DFT results

Formula & Space group & Functional & ΔE(VB1–VB2) [eV] \\
\hline
C34H18O2 & C2 & r²SCAN+rVV10 & 0.02 \\
lithium periodate & P2_1/c & r²SCAN & 0.00 \\
ordered Rb1.5K0.5InBr3 & C2/m & r²SCAN+rVV10 & 0.00 \\
CsKCa2Bi2 & P4mm & r²SCAN+rVV10 & 0.00 \\
Sr2CaMoO6 & P21/c & r²SCAN & 0.00 \\
K2SrI2Br2 & C2/m & r²SCAN+rVV10 & 0.15 \\
K3BiSe3 (potassium bismuth selenide) & P2_13 & r²SCAN+rVV10 & 0.00 \\
K2AgSbS4 & Pnn2 & r²SCAN+rVV10 & 0.45 \\
Bi2PdO5 & Pnma & r²SCAN & 0.00 \\
C8H8OS & P21/c & r²SCAN+rVV10 & 0.00 \\
H2SeO3 & P2_12_12_1 & r²SCAN+rVV10 & 0.00 \\
ZrS2 & P63/mmc & r²SCAN+rVV10 & 0.36 \\
K2MgMo2O8·2H2O & P-1 & r²SCAN & 0.05 \\
NaSi2O4(OH)·H2O & Fdd2 & r²SCAN & 0.00 \\
TeSe & Fddd & r²SCAN+rVV10 & 0.48 \\
Ag15Nb2V3S20 (silver niobium vanadium sulfide) & P-42m & r²SCAN+rVV10 & 0.00 \\
BaYAgSe3 & Cmcm & r²SCAN+rVV10 & 0.00 \\
CoH4C6O3 & P-1 & r²SCAN+rVV10 & 0.53 \\
TlBiTeSe & R3m & r²SCAN+rVV10 & 1.06 \\
CsDy2CuS4 (cesium dysprosium copper sulfide) & Cmcm & r²SCAN & 0.00 \\
Ag3In3SnS8 & R-3m & r²SCAN & 0.00 \\
C12H12N2O7 & P2_12_12 & r²SCAN+rVV10 & 0.00 \\
InMoO4F & C2/m & r²SCAN & 0.02 \\
TlO(OH) & Pmn2_1 & r²SCAN & 0.00 \\